Simulation summary

Calculations on gaseous SnMe3(SiMe3)⁻ (doublet, anion of: trimethyl(trimethylsilyl)tin) with ωB97X-D3(BJ) (remark: the ion is at best metastable) yield a Hirshfeld charge on the Sn atom of 0.16 e, a least positive Hirshfeld charge on one methyl ligand of -0.31 e, a most positive Hirshfeld charge on one methyl ligand of -0.25 e, a Hirshfeld charge on the trimethylsilyl ligand of -0.34 e, a Hirshfeld spin population on the Sn atom of 0.40 and a lowest Hirshfeld spin population on one methyl ligand of 0.01.